## AgPt [P-6m2, No. 187]
EAM (force field) results
remark: without LO-TO splitting
ω_max(Γ): 176 cm⁻¹

## Al2GaP3 [P3m1, No. 156]
DD-RSH-CAM results
theoretical smallest valence-to-conduction band gap at the same k-point: 3.107 eV

## ZrNiCuAl [P63mc]
r2SCAN meta-GGA results
300 K lattice-scattering resistivity in the basal plane: 36.50 μΩ cm
phonon resistivity ρ_ph parallel to c at room temperature: 90.54 μΩ cm
electron-phonon coupling strength λ: 0.409
conduction-electron mean free path at room temperature: 4.336 nm

## Mg2SnGeAs4 [I-4]
DFT (PBEsol) results
average volume per atom: 26.0 Å³/atom

## ordered PbS0.5Se0.5 [C2/m, No. 12], (001) biaxial strain, ε_∥ = -3%, ε_⊥ = 0
r2SCAN meta-GGA results
lowest ω_opt(Γ) (< 0 if imaginary): 39.45 cm⁻¹

## Pd3S2 [R32, No. 155]
HSE06 hybrid DFT results
DOS within ~0.2 eV of E_F: 0.280 states/eV per atom

## GaAsO3 [R3m, No. 160]
MACE-MPA-0 (machine-learned potential) results
average volume per atom: 13.3 Å³/atom

## CdAuNi2 [P4/mmm, No. 123], uniaxially strained by +1% along [100]
BEEF-vdW results
average volume per atom: 15.2 Å³/atom

## CuZr2Ge [P4/mmm, No. 123]
DFT-LDA results
DOS within ~0.2 eV of E_F: 0.713 states/eV per atom
average Fermi velocity: 3.399 10⁵ m/s

## hexagonal VSi2, +2.4% strain along the [11-20] axis, no transverse cell relaxation
CHGNet 0.3.0 (machine-learned potential) results
strain energy per atom: 4.272 meV atom⁻¹
uniaxial stress (tension positive): 4.303 GPa

## ZnO, shear strain of +1.5% between the [1-100] and [11-20] directions
DFT (PBEsol) results
strain energy per atom: 0.325 meV atom⁻¹
shear stress component: 0.589 GPa

## K2RbCsCl4 [P2/m, No. 10]
AM05 results
theoretical bandgap energy: 5.00 eV